Simulation summary

| Compound | Space group | System | Functional | Remark | Result |
|---|---|---|---|---|---|
| SrPtAs | P63/mmc | substitutional Pb impurity at the As site, 1/8 substitution | PBE | doubtful | density of states N(E) averaged over approximately E_F ± 0.4 eV 0.586 states/eV per atom |
| SnPtSe4 | C2/m | nanosheet, 2 layers thick | PBE | - | electron affinity 4.82 eV |
| Ge6Si3C | Cm | - | LDA | - | enthalpy of mixing ΔH_mix from the Cm end members Ge3Si2 and Ge3C2 53.15 meV per atom |
| TiSnS4 | P2/m | Nb substituting for Ti, 1 in 4 | PBE+D3(BJ) | doubtful: the average over energy may be far from the value at the Fermi level itself, and can even change the other way | density of states N(E) averaged over approximately E_F ± 0.4 eV 0.210 states/eV per atom |
| Ge6S2SeTe3 | P1 | P substituting for S (site 1 of 2), 1 in 4 | MACE-MPA-0 (machine-learned potential) | doubtful | substitution energy E_sub 0.66 eV |
| PtIn2 | Fm-3m | (111) slab, 14.9 Å thick film | WC | - | work function φ 4.18 eV |
| Zn2SeTe | R3m | neutral Se vacancy, 28-atom cell, from the pure elements | LDA | doubtful: it includes the strain energy of another functional's geometry | E_f 3.59 eV |
| LiGa | Fd-3m | neutral Li vacancy, 32-atom cell | MS2 | - | density of states N(E) averaged over approximately E_F ± 0.4 eV 0.104 states/eV per atom |
| TiNiSi4 | R-3m | - | PET-OMat-S (machine-learned potential) | - | lowest zone-centre optic mode frequency (negative when imaginary) 158.6 cm-1 |
| tetragonal GeO2 | - | (001) slab, 8.7 Å thick film | PBE+rVV10L | - | valence band maximum below the vacuum level 7.03 eV |
| PdNiGe2 | Pmn21 | - | PBE | doubtful: it includes the strain energy of another functional's geometry | formation energy from the elements -0.33 eV atom⁻¹ |
| ZnO | - | (10-10) film, about 11 Å thick | LDA | - | valence band maximum below the vacuum level 6.26 eV |
| Fe3Co2Pt | P4/mmm | (110) slab, 3.9 Å thick film | r2SCAN | - | work function φ 4.83 eV |
| MnS2 | P-1 | nanosheet, layer number N = 1 | PBE+D3(BJ) | - | valence band maximum below the vacuum level 5.82 eV |
| TaWS4 | P-6m2 | neutral missing W atom, relative to the pure elements, supercell of 24 atoms | r2SCAN | doubtful: it includes the strain energy of another functional's geometry | E_f 6.37 eV |
| Mn2Fe3 | Fmmm | - | r2SCAN | - | density of states N(E) averaged over approximately E_F ± 0.2 eV 0.921 states/eV per atom; spin polarization around the Fermi energy 56.84 %; maximum spin magnetic moment on a single atom 2.484 Bohr magnetons |